Calculated properties

| Formula | Symmetry | Functional | Remark | net magnetization [μB/atom] |
|---|---|---|---|---|
| HfZrN | P3m1 | DFT-r2SCAN | - | 0.07 |
| La2Gd2Si2O7S3 | I41/amd | DFT-r2SCAN | the magnetic order is undecided | 0.00 |
| KCr15S24 | P2/m | DFT-r2SCAN | the magnetic order is undecided | 0.78 |
| Ta14W14O76Te | R3 | r2SCAN+rVV10 | - | 0.00 |
| CdSiN2 | Pna21 | r2SCAN+rVV10 | - | 0.00 |
| Hf7SnO15 | P21 | DFT-r2SCAN | - | 0.00 |
| SrSn2TeSe2 | P-3m1 | r2SCAN+rVV10 | - | 0.00 |
| Ti3Pt25 | P2/m | DFT-r2SCAN | - | 0.00 |
| ScV2O4 | R3m | DFT-r2SCAN | the magnetic order is undecided | 0.14 |
| MgSiB3 | P-3m1 | r2SCAN+rVV10 | - | 0.00 |
| Hf2Ta4C5 | R-3m | DFT-r2SCAN | - | 0.00 |
| Sr3Pr4O9 | P-3m1 | DFT-r2SCAN | 4f moments left out | 0.00 |
| K3Sr2Ca2Bi3F20 | Cmm2 | DFT-r2SCAN | - | 0.00 |
| Rh2As | Fm-3m | B3LYP | - | 0.00 |
| Pd2P | Pa-3 | DFT-r2SCAN | - | 0.00 |
| Y10AlGe5 | Amm2 | DFT-r2SCAN | - | 0.00 |
| CsNdTe2 | Fd-3m | vdW-DF-cx | 4f moments left out | 0.00 |
| Sr23SiO24 | Amm2 | DFT-r2SCAN | - | 0.00 |
| Sm3IrIn5 | P321 | DFT-r2SCAN | 4f moments left out | 0.00 |
| Y5Pt3 | I4/mcm | DFT-r2SCAN | - | 0.00 |
| Co4Ga3Ge | Im-3m | DFT-r2SCAN | the magnetic order is undecided | 0.00 |
| Ti7Al3B20 | P6/mmm | DFT-r2SCAN | - | 0.00 |
| CdZnHf4N3 | P3m1 | DFT-r2SCAN | - | 0.00 |
| Li2Mg30Zn8O39 | Cmmm | DFT-r2SCAN | - | 0.00 |